Computed values

crystal, space group, system, method, result
Ba₁₀Cu₂Nb₁₅O₅₀Rb₃ (001) surface, P2/m, on: cation, r2SCAN, E_ads(H₂O) on a metal or metalloid ion -0.68 eV; E_ads(NH₃) on a metal or metalloid ion -1.12 eV; H₂O adsorption energy minus NH₃ adsorption energy on a metal/metalloid cation 0.44 eV
terbium(III) selenide, Fddd, -, r2SCAN, cell volume per atom 29 A^3/atom
AlMoNbO₆ (100) surface, Cmmm, -, r2SCAN+rVV10, E_vac − E_VBM 5.2 eV
L10 PtV, -, -, r2SCAN, magnetic moment 0.0 μ_B/atom
Al₃HfSi₆Y₅, Imm2, -, r2SCAN, formation energy per atom -0.7 eV atom⁻¹
Al₂CuLiTe₄ (110) surface, I4̄, -, r2SCAN+rVV10, surface formation energy 0.5 J/m^2
Cs3KLi2(PO4)2, P-4, -, r2SCAN, computed E_gap 5.6 eV
Co₃Ga₃Ge, R3̄m, -, r2SCAN, average energy of a set of vacancies 0.09 eV
In₈Sc₇SrTe₁₆, C2/m, -, r2SCAN, magnetic moment 0.0 μ_B/atom
BaBi₂O₄, C2/c, -, r2SCAN+U, B_0 17 GPa
As₄Cs₄Li₃Ta, I4̄2m, -, r2SCAN+rVV10, cell volume per atom 29 A^3/atom
GePtTb (101) surface, Pnma, -, r2SCAN, r2SCAN energy change on adsorption of CH₄ without dissociation -0.28 eV